First-principles data

Formula, Case, Theory, Remark, Result
Co(CO)(NO)⁻ + CO⁺ ion-pair channel of gas-phase Co(CO)₂(NO) under electron impact, -, B2GP-PLYP-D3(BJ)//ωB97X-D3(BJ), not checked against measurements, thermochemical onset at 0 K 14.12 eV
an O vacancy near the interface of SiO2 on Si3N4, "1.4 Å into the amorphous SiO2 from interface 2, at a site bonded to 2 Si, Fermi level at the VBM of amorphous Si3N4, against O2 molecules", HSE06, one site in one model; the defect moves or rebonds away from this site; not checked against measurements, defect formation energy E_f for q = 0 5.65 eV